Computed values

With MACE-MPA-0 (machine-learned potential), we obtain for orthorhombic Cu₂SiSe₂S (Cmc2₁) an enthalpy of formation of -0.32 eV/atom.
With r2SCAN+rVV10, we obtain for triclinic HfPtS₄ (P1) (at 6 GPa) (remark: doubtful) an average electron effective mass of 0.60 m_e.
With r2SCAN, we obtain for Y3PdNiCuSi3 (P-6) (-2.4% biaxial strain in the (0001) plane) a mean density of states in a window of roughly ±0.2 eV centred on EF of 0.339 states/eV per atom, an E(ε) − E(0) of 10.15 meV/atom and a mean in-plane stress σ∥ (positive = tensile) of -4.028 GPa.
With r2SCAN, we obtain for cubic DyCu₂Pb (Fm-3m) a cell volume per atom of 18.9 Å³ per atom.
With HSE06, we obtain for Ge3SeTe2 (P3m1) a computed minimum direct band gap of 1.040 eV.
With r2SCAN, we obtain for MgCdTe2 (P4/mmm) a bulk modulus K of 52 GPa.
With r2SCAN+D3(BJ), we obtain for Ta8SeS3 (I4mm) (at 3 GPa) a mean density of states in a window of roughly ±0.4 eV centred on EF of 0.461 states/eV per atom.
With PBEsol, we obtain for tetragonal Sc₅Ru₄In (P4/mmm) a c33 of 153.3 GPa, a c44 of 51.35 GPa, a polycrystalline Poisson's ratio ν (Hill average) of 0.307, a longitudinal sound velocity vl (polycrystalline) of 5.202 km s⁻¹, a shear sound speed (polycrystalline) of 2.743 km s⁻¹ and an elastic Debye temperature θD of 354.5 K.
With r2SCAN+rVV10, we obtain for orthorhombic IrCo₆Ni₅ (Cmmm) a net magnetic moment μ of 1.31 Bohr magnetons per atom.
With GAM, we obtain for ScNb4 (C2/m) a mean density of states in a window of roughly ±0.2 eV centred on EF of 1.415 states/eV per atom.
Calculations on VCrPt6 (P4/mmm) with PBEsol+DMFT yield a largest paramagnetic-state d-shell local moment at long times of 3.751 Bohr magnetons and a largest instantaneous d-electron local moment of 3.938 Bohr magnetons.
Calculations on γ-iron disilicide with r2SCAN yield a length of lattice vector a of 5.344 Å, a theoretical density of 4.876 g/cm3, a nearest-neighbor distance averaged over all atoms of 2.314 Å, a shortest Fe–neighbor distance in the first coordination shell of 2.314 Å and a distance from iron to the furthest atom in its first coordination sphere of 2.314 Å. Measurements on it find a = 5.43 Å (γ, cubic CaF2 type, metastable phase). Measurements on FeSi2 (Cmce) find a density of 4.75 g/cm³ (pycnometry).